crystal	space group	case	functional	mean nearest-neighbour distance [Å]	vertical distance between the film's topmost and bottommost nuclei [Å]	separation of the closest pair of atoms [Å]
Ag2CuZn3(010) surface	No. 65	6.3 Å slab	DFT (r2SCAN)	2.600	4.526	2.529
RuTiV2(110) surface	No. 216	6.4 Å slab	DFT (r2SCAN)	2.541	4.369	2.488